Cr (space group Im-3m) / PBEsol / K0 283 GPa [expt.: bulk modulus 162 GPa (bcc, 298 K, from elastic constants)]
CaNbO2S (space group P4/mmm) / MACE-MPA-0 (machine-learned potential) / K0 140 GPa
wurtzite InP (space group P6_3mc) / PBE / K0 60 GPa [expt.: InP (cubic, F-43m): bulk modulus 71 GPa]
NbMoN2 (space group P-6) / SevenNet-l3i5 (machine-learned potential) / K0 320 GPa
MgCdSn2O4 (space group Pm) / MACE-MPA-0 (machine-learned potential) / K0 49 GPa
WS3 (space group Pm-3m) / PET-MAD-S 1.6 (machine-learned potential) / K0 120 GPa
Ga3Al2NAs4 (space group R3m) / MACE-MPA-0 (machine-learned potential) / K0 73 GPa
Mg2LaCo9 (space group R-3m) / PET-OMat-S (machine-learned potential) / K0 111 GPa